At the r²SCAN level, an O atom (bonded to 1 In, 1 Ga and 2 Zn; 2.87 Å from the defect) at an O vacancy (charge +2; the missing O was bonded to 2 In and 2 Zn; nearest metals In at 2.4 Å, Zn at 2.4 Å, Zn at 2.5 Å, In at 2.7 Å and Ga at 3.4 Å) in amorphous InGaZnO4 of low density (5.24 g/cm³) (remark: such values missed their lab check; a learned potential made the glass) shows a quadrupole coupling C_Q of ¹⁷O of 3.00 MHz and a field-gradient asymmetry η of 0.08.